DFT results

1. diamond cubic silicon (Fd-3m), Li_i-Au_Si associate, charge -1, spin 1/2, about C1 symmetry, nucleus: Si with 3 Si at 2.34 to 2.37 Å, 1 Au at 2.44 Å and 1 Li at 2.71 Å, with the most spin: HSE06 (remark: the isotropic part lacks core polarization) smallest-magnitude principal value of the ²⁹Si hyperfine tensor -151 MHz, ²⁹Si hyperfine parameter A_2 (principal values ordered by magnitude) -152 MHz, ²⁹Si A-tensor eigenvalue of greatest magnitude -242 MHz
2. 4H-SiC (P63mc), O on C's site next to Ti on Si's site, 4H polytype, charge -1, spin 1/2, on the hexagonal site of C and the quasi-cubic site of Si, about Cs symmetry, nucleus: Si with 4 C at 1.84 to 1.91 Å, 3.34 Å from the atom with the most spin, mean of 2 alike: HSE06 (remark: the isotropic part lacks core polarization) smallest-magnitude principal value of the ²⁹Si hyperfine tensor -15.2 MHz, ²⁹Si hyperfine parameter A_2 (principal values ordered by magnitude) -15.5 MHz, ²⁹Si A-tensor eigenvalue of greatest magnitude -17.1 MHz
3. alpha-quartz SiO2 (P3221), C on Si's site next to Zr on Si's site, charge -1, spin 1/2, about C1 symmetry, nucleus: Si with 4 O at 1.60 to 1.62 Å, 2.54 Å from the atom with the most spin: HSE06 (remark: a lower, rearranged state exists; the isotropic part lacks core polarization) smallest-magnitude principal value of the ²⁹Si hyperfine tensor -20.3 MHz, ²⁹Si hyperfine parameter A_2 (principal values ordered by magnitude) -20.4 MHz, ²⁹Si A-tensor eigenvalue of greatest magnitude -26.6 MHz
4. alpha-alumina (R-3c), Si_Al-Hf_Al associate, charge +1, spin 1/2, about C3 symmetry, nucleus: Si with 3 O at 1.68 Å, part of the defect and with the most spin: HSE06 (remark: this charge is never the stable one; the isotropic part lacks core polarization) smallest-magnitude principal value of the ²⁹Si hyperfine tensor -1287 MHz, ²⁹Si hyperfine parameter A_2 (principal values ordered by magnitude) -1287 MHz, ²⁹Si A-tensor eigenvalue of greatest magnitude -1433 MHz
5. disilicon dinitride oxide (Cmc21), point defect Co_Si, charge +1, spin 3, about C1 symmetry, nucleus: Si with 1 O at 1.63 Å and 3 N at 1.71 Å, 3.18 Å from the atom with the most spin: HSE06 (remark: the isotropic part lacks core polarization) smallest-magnitude principal value of the ²⁹Si hyperfine tensor -0.98 MHz, ²⁹Si hyperfine parameter A_2 (principal values ordered by magnitude) -1.15 MHz, ²⁹Si A-tensor eigenvalue of greatest magnitude -3.35 MHz
6. zinc-blende Si0.5Ge0.5, point defect Ni_Si, an ordered alloy, charge -1, spin 1/2, about Cs symmetry, nucleus: Si with 4 Ge at 2.40 to 2.43 Å, 3.96 Å from the atom with the most spin, mean of 2 alike: HSE06 (remark: not the lowest state that a search found; not HSE06's ground state; the isotropic part lacks core polarization) smallest-magnitude principal value of the ²⁹Si hyperfine tensor 5.12 MHz, ²⁹Si hyperfine parameter A_2 (principal values ordered by magnitude) 5.28 MHz, ²⁹Si A-tensor eigenvalue of greatest magnitude 10.4 MHz